compound	space group	system	method	remark	result
CaSr2S3	P-3m1, No. 164	-	DFT (LDA)	-	theoretical band gap 2.25 eV
MgCd5S2Te4	P3m1	-	HISS	-	mean atomic volume 31.1 Å^3/atom
Li5CuO4	C2/m	-	PBEsol+U+D3(BJ)	-	mean atomic volume 9.2 Å^3/atom
ordered NaCaAs0.5P0.5	P-4m2, No. 115	-	optB86b-vdW	-	NaCaP–NaCaAs mixing energy (F-43m endmembers as reference) 2.135 meV/atom
Bi2CdK4	R-3m, No. 166	-	DFT-PBEsol	-	isotropic shear modulus μ (Hill approximation) 5.30 GPa; Young's modulus (Voigt–Reuss–Hill average) 13.86 GPa; elastic modulus C11 22.05 GPa; elastic modulus C12 6.76 GPa; elastic modulus C13 5.65 GPa
ordered Hg0.2Zn0.8Se0.8Te0.2	Imm2, No. 44	-	DSH	-	theoretical lowest direct bandgap 1.716 eV
hexagonal SnNi3	-	(0001) plane strained biaxially by +1.6%	PET-OMAD-S (machine-learned potential)	without LO-TO splitting	top zone-centre optical mode 274 cm⁻¹
TiMnTe4	P-3m1	at 0.5 GPa	rVV10	-	net spin moment 0.46 μB/atom
TlK2AsF6	R3, No. 146	-	SevenNet-l3i5 (machine-learned potential)	-	formation energy from the elements -2.39 eV atom⁻¹
Ag2CuSn	P4/mmm	-	PET-OMat-S (machine-learned potential)	without LO-TO splitting	top zone-centre optical mode 151 cm⁻¹
ordered Sn0.25Si0.5Ge0.25	Cm, No. 8	-	SCAN	doubtful: it includes the strain energy of another functional's geometry	formation energy from the elements 0.12 eV atom⁻¹
NbTi2Sb	Ama2, No. 40	-	DFT (LDA)	-	mean density of states in a window of roughly ±0.2 eV centred on EF 1.461 states/eV per atom